When [Ti(C2H8O7P2)(OH)2(H2O)2]²⁺(aq) (octahedral, singlet, ligand bound by 2 phosphoryl O, protonated at alcohol O and phosphoryl O ×4; ligand, in any protonation state: 1-hydroxyethane-1,1-diphosphonate) is calculated with B3LYP-D4/C-PCM with 12 explicit outer waters (remark: a species often fell apart among outer waters), the average bond distance between Ti and the phosphoryl O of the ligand is 2.060 angstrom, the ⟨r(Ti–OOH)⟩ is 1.809 angstrom, the average Ti–Ow bond distance is 2.070 angstrom, the number of H-bonds donated by the solute to the outer waters is 9 and the number of hydrogen bonds accepted from outer-sphere water molecules is 3.